Simulation summary

formula & symmetry & case & functional & remark & calculated smallest direct gap [eV] & lab value \\
\hline
In2GaAlO6 & Cm & - & WC & - & 1.520 & - \\
InAl2BN4 & Cm & under 6 GPa pressure & DFT-PBEsol & - & 1.976 & - \\
Na6Cl5I & Cmmm & - & HSE06@PBE & - & 5.698 & - \\
pyrochlore lanthanum dititanate & Fd-3m & - & DFT-PBE & - & 2.808 & La2Ti2O7 (monoclinic perovskite, P21): band gap = 3.8 eV \\
Ca2TiPbO6 & Fm-3m & - & DFT (LDA) & - & 1.952 & - \\
MgZn5S5Te & P3m1 & - & TPSS & doubtful: the gap is so narrow that the bands may be crossed or inverted & 0.048 & - \\
HfTiO4 & Pc & - & DFT (LDA) & - & 2.950 & - \\
NaMgAlSe3 & C2/c & - & PBE0@PBE & - & 2.844 & - \\
Cd5ZnS6 & R3 & biaxially strained by -2% in the (0001) plane & PBE0@PBE & - & 2.927 & - \\
SrPbTiSnO6 & Pmmm & keeping the BaSrTiSnO6 lattice & DFT-PBEsol & - & 2.604 & - \\
ordered Ga0.5Al0.5Sb & Cm & -1.5% uniaxial deformation along [010] & DFT-PBE & - & 0.423 & - \\
TaO2F (tantalum dioxide fluoride) & P4/mmm & -1.2% uniaxial deformation along [001] & HSE06@PBE & - & 4.328 & unstrained TaO2F (Pm-3m): optical gap = 4.1 eV (powder, diffuse reflectance) \\